Calculations on the reaction MoCl5 → MoCl4* + Cl* at a full inhibitor layer of hexanethiol (bound by HexSH + OH* → C6H13S* + H2O; 4.5 per nm²) on a-Al₂O₃ with a surface OH coverage of 7.2 per nm² (cell footprint 1.11 nm²) with r²SCAN+rVV10 (remark: a surface atom is drawn up, over an unknown barrier; an unconfirmed saddle; one patch of a glass that a learned potential made; the slab has a lower form) yield a Bader charge of the reacting Al atom at the transition state of 2.52 e, a Bader charge of the reacting O atom at the transition state of -1.50 e, a Bader charge of the reacting Mo atom at the transition state of 2.13 e and a Bader charge of the reacting Cl atom at the transition state of -0.78 e.